Calculations on YInSc2Ga2N6 (space group Cm) with DFT-PBEsol yield a conduction-band effective mass of 0.53 mₑ. Calculations on ZnCdO4 (space group P21/c) with optPBE-vdW (remark: doubtful) yield a conduction-band effective mass of 1.36 mₑ.